K2BeC4O8 (space group #62); r2SCAN meta-GGA; mean on site force constant (K): 40 N/m; mean on site force constant (Be): 302 N/m; mean on site force constant (C): 881 N/m; mean on site force constant (O): 440 N/m